Simulation summary

triclinic C4H9NO2Se (P-1), using the C4H9NO2S cell parameters | HSE06+D3 | calculated band-gap energy: 5.1 eV
Na2LiRhH6 (P-3m1) | DFT (r2SCAN) | conduction-band effective mass: 0.56 m₀
Ag2Cu2O3 (I41/amd) | PBEsol+U (remark: doubtful) | magnetization M: 0.3 Bohr magnetons per atom
rhombohedral Bi4Ba3O9 (R32) | DFT (PBEsol) | formation energy: -1.9 eV/atom
Ti2NbMoC3 (Cm) | DFT (PBEsol) | density of states N(E) averaged over approximately EF ± 0.2 eV: 0.410 states/eV per atom
IrPtNi3Al5 (P4mm) | DFT (r2SCAN) | cell length a: 2.912 angstrom | c: 14.89 angstrom | density: 9.185 g cm⁻³ | avg. NN distance rNN: 2.524 angstrom | shortest Al–neighbor distance in the first coordination shell: 2.486 angstrom | longest Al bond length in the first coordination shell: 3.354 angstrom
orthorhombic AuMo4 (Fmmm) | OFR2 | density of states N(E) averaged over approximately EF ± 0.2 eV: 0.635 states/eV per atom
monoclinic Cu7Pt5 (Cm) | EAM (force field) (remark: without LO-TO splitting) | highest optical phonon frequency at Γ: 252 cm⁻¹
rhombohedral TaHf2Se6 (R-3), biaxially strained by +0.8% in the (0001) plane | HSE06+D3(BJ) | calculated band-gap energy: 0.0 eV
tetragonal Zr5Te4 (I4/m), biaxially strained by -0.8% in the (001) plane | rSCAN | density of states N(E) averaged over approximately EF ± 0.2 eV: 0.569 states/eV per atom
rhombohedral CuCN2 (R-3m) | PBEsol+D3(BJ) | calculated band-gap energy: 0.0 eV
monoclinic ordered Cd0.5Hg0.5S0.75Se0.25 (Pm), biaxially strained by -0.75% in the (010) plane | DFT (PBEsol) | strain energy Es: 0.791 meV atom⁻¹ | average in-plane normal stress (+ tensile, − compressive): -0.603 GPa
rhombohedral HfMg2GeO6 (R3), +1.2% axial strain in the [0001] direction | WC | mh* (harmonic average over directions): 1.581 m₀
hexagonal PbFe3 (P6_3/mmc), using the Fe3Sn cell parameters | PBEsol+DMFT | largest lasting magnetic moment of any d shell in the paramagnetic regime: 1.901 μ_B | maximum equal-time d-shell moment: 2.380 μ_B
tetragonal CdKRbO2 (I4mm), biaxially strained by +3% in the (001) plane | DFT (r2SCAN) | energy at which optical absorption first reaches 10 per micrometre: 3.221 eV | spectral reflectance at 589 nm: 10.81 % | refractive index n (λ = 589 nm): 1.980 | k at 589 nm: 0.002 | refractive index n (λ = 193 nm): 1.359 | k at 193 nm: 0.557
hexagonal AgMo4GeC2 (P-6m2) | DFT (PBEsol) (remark: without LO-TO splitting) | highest optical phonon frequency at Γ: 633 cm⁻¹
orthorhombic Cs4Cu2PBi (Amm2) | DFT (PBEsol) | k at 193 nm: 1.072
trigonal KCsSeF6 (P312) | hybrid DFT (HSE06) | calculated smallest direct gap: 5.863 eV | median optical excitation energy: 11.61 eV
tetragonal Ga4InCuSe8 (P-42m) | DFT (r2SCAN) | formation energy: -0.7 eV/atom
anti-K2NiF4-type K4OBr2, +3% axial strain in the [110] direction | vdW-DF-cx | strain energy Es: 2.069 meV atom⁻¹ | stress along the uniaxial loading direction (positive for tension): 0.697 GPa
monoclinic NbTaCN (P2_1/m) | SevenNet-l3i5 (machine-learned potential) | mean atomic volume: 11 Å3/atom
Cs2CdPbO4 (P-1) | DFT (r2SCAN) | calculated band-gap energy: 1.4 eV
LiLu2NbO6 (P21/c) | r2SCAN+D3(BJ) | conduction-band effective mass: 1.31 m₀
orthorhombic C8O4Te2 (Pca2_1) | mBJ | calculated smallest direct gap: 1.970 eV
rhombohedral GaB4N3P2 (R3m) | PET-MAD-S 1.6 (machine-learned potential) | c44: 144.1 GPa | ν (Hill average): 0.252 | empirical Vickers hardness estimate: 19.59 GPa | speed of sound (longitudinal, polycrystalline): 10.05 km s⁻¹ | polycrystalline transverse sound velocity: 5.787 km s⁻¹ | Debye temperature from elastic constants: 909.9 K
rhombohedral CrLaH6 (R-3m) | DFT (PBEsol) (remark: not the ground state) | mh* (harmonic average over directions): 0.264 m₀ | VRH shear modulus G: 37.18 GPa | VRH-averaged elastic modulus E: 92.16 GPa | c11: 146.8 GPa | c12: 38.15 GPa | c13: 38.12 GPa
PdAu3Sn6 (P3m1) | SevenNet-0 (machine-learned potential) | VRH shear modulus G: 8.60 GPa | VRH-averaged elastic modulus E: 24.68 GPa | c11: 70.84 GPa | c12: 56.02 GPa | c13: 61.24 GPa | c33: 81.42 GPa
cubic CsAsCl6 (F-43m), using the CsVCl6 cell parameters | WC (remark: doubtful) | mh* (harmonic average over directions): 2.984 m₀
3R-InCuO2, strained +1.12% in shear between [0001] and [11-20] | vdW-DF-cx (remark: doubtful) | mh* (harmonic average over directions): 3.213 m₀
trigonal SrK2O2 (P-3m1) | MACE-MPA-0 (machine-learned potential) | VRH shear modulus G: 9.18 GPa | VRH-averaged elastic modulus E: 22.41 GPa | c11: 55.42 GPa | c12: 16.79 GPa | c13: 5.05 GPa | c33: 7.82 GPa
orthorhombic Ag3SCl2 (Immm) | SevenNet-l3i5 (machine-learned potential) (remark: doubtful: it relaxed to a cell whose proportions differ from the given one's by over 8%) | mean atomic volume: 21 Å3/atom
CoRhAu (P4/nmm) | DFT (r2SCAN) | magnetization M: 1.0 Bohr magnetons per atom